Simulation summary

1. GaAl2P3 in I-4m2, +1% biaxial strain in the (100) plane: GGA-PBEsol static ε_r 11
2. aluminum nitride, isolated sheet, uniaxial strain of +0.8% parallel to the shortest primitive vector: PBE0@PBE valence band maximum below the vacuum level 6.6 eV
3. orthorhombic Mo₃VGe₄Si₄ in No. 44, -1.2% equibiaxial strain in (001): GGA-PBE density of states within about 0.4 eV of the Fermi energy 0.294 states/eV per atom, energy difference ΔE with respect to the unstrained lattice 5.216 meV per atom, direction-averaged in-plane stress σ_ip (positive for tension) -4.885 GPa
4. trigonal AlGa₅Sb₆ in No. 156, +1.5% (11-20) biaxial strain, out-of-plane dimension fixed: r²SCAN mean nearest-neighbour (NN) spacing 2.680 Å, smallest first-neighbour distance of gallium 2.679 Å, first-shell Ga bond distance (max.) 2.695 Å